Computed values

formula; space group; case; theory; remark; result
2H-WS2; P63/mmc; Nb on W's site next to a vacancy of W, 2H polytype, at the measured lattice, charge -1, atom: Nb with 6 S at 2.40 to 2.47 Å and 1 W at 3.04 Å, part of the defect; HSE06 ΔSCF on r2SCAN geometries; such values missed their lab check, which had only other elements; core-level Nb 3d binding-energy shift (relative to Nb on W's site at charge -1) 0.41 eV
Si3H8(ads) → SiH3SiH2(ads) + SiH3(ads) on Si-terminated TiSi2(111) (C54 phase) precovered with 3.7×10¹⁴ N(CH3)2 per cm²; -; slab cell with a surface area of 1.36 nm²; optB88-vdW//rev-vdW-DF2; "the same calculation in rev-vdW-DF2 missed its lab check on clean surfaces' barriers; the layer rearranges into a higher form than its reference, and a lower one may exist; a lower path, on which other bonds change too, may exist; any barrier to entering the layer is left out"; energy of the transition state relative to the gas-phase reactant 0.78 eV